First-principles data

Calculations on MgO4SiZn in Cmc21, orthorhombic with HSE06 (remark: doubtful: the cell and its end members may not have kept one structure) yield an energy of mixing from Mg2SiO4 and Zn2SiO4 in the Cmc21 structure of 0.888 meV/atom.